Calculated properties

compound  symmetry  theory  remark  energy of mixing ΔE_mix (reference states: ScS and PbS, both in space group Fm3̄m) [meV per atom]
ScPb₃S₄  Pm3̄m, #221  DFT (PBEsol)  doubtful: the cell and its end members may not have kept one structure  185.2